Simulation summary

[r2SCAN meta-GGA] Zr₃HfCs₂O₉ (R3m): V/N = 15.8 Å³/atom
[vdW-DF-cx] SnRhKBr₆ (R3): total magnetic moment per atom = 0.00 μ_B/atom
[G0W0@r²SCAN] WV₂O₈ (C2), start: r²SCAN: minimum direct band gap E_g (G0W0 on r2SCAN) = 2.55 eV, energy of the minimum direct gap above E_g in r²SCAN-based G₀W₀ = 0.60 eV
[r2SCAN meta-GGA] RuFeTe₄ (P2/m): E_f = -0.22 eV atom⁻¹
[r²SCAN+rVV10] Cs₂GeTeO₆ (P3̄1c): bulk modulus B = 34 GPa
[r2SCAN meta-GGA] InCa₅Si₂ (I4/mcm): calculated band gap = 0.00 eV
[r²SCAN+rVV10] Sr4Cu5O10 (P-1): total magnetic moment per atom = 0.00 μ_B/atom
[GGA-PBE] WS₂ (P6₃/mmc): E_f = -0.83 eV atom⁻¹; vs measured: WS2 (hexagonal, P63/mmc): formation enthalpy -259.4 kJ/mol (298 K)
[r2SCAN meta-GGA] Li3VH6 (R-3): total magnetic moment per atom = 0.00 μ_B/atom
[r²SCAN+U] scheelite-type VLuO₄ (I4₁/a): mass density = 7.09 g/cm^3, energy relative to competing phases = 19 meV/atom; vs measured: VLuO4 (zircon type, I41/amd): density 6.23 g/cm³
[GGA-PBE] HgK₂Cl₆ (Fm3̄m): V/N = 28.6 Å³/atom
[r²SCANh] CuPSe (Pnma): E_f = -0.21 eV atom⁻¹
[HSEsol] Ca₂AsBr (R3̄m): total magnetic moment per atom = 0.00 μ_B/atom
[HSE06 hybrid DFT] Rb2ZnCrF6 (P4/mmm): maximum magnetic moment on an individual atom = 3.21 μB, magnetisation μ_0M = 0.00 T, energy advantage of parallel spin alignment over the best alternative arrangement = -5 meV per magnetic atom
[r2SCAN meta-GGA] Co₂Mn₂N (P4/mmm): maximum magnetic moment on an individual atom = 3.94 μB, magnetisation μ_0M = 2.17 T, abs((N_↑ − N_↓)/(N_↑ + N_↓)) at E_F = 53 %, energy advantage of parallel spin alignment over the best alternative arrangement = 13 meV per magnetic atom
[rev-vdW-DF2] AuAgBr₄ (C2/c): mass density = 6.34 g/cm^3, energy relative to competing phases = 40 meV/atom